First-principles data

We ran r2SCAN+D3(BJ) on La2InTe (No. 47) and found that its N(E) within ~0.2 eV of E_F is 0.735 states/eV per atom and its ⟨v_F⟩ is 3.502 10⁵ m/s.
When Mn2Ga2S5 (No. 194) is calculated with rev-vdW-DF2 (remark: not the ground state), the atomic volume is 19 A^3/atom.
We ran vdW-DF on Cd2Al2Se3Te2 (No. 164) (cell parameters taken from Mg2Al2Se3Te2) and found that its computed minimum direct energy gap is 1.152 eV.
We ran PBE0-1/3 on Zr4Pt4SnGeSi2 (No. 6) and found that its computed minimum direct energy gap is 2.586 eV.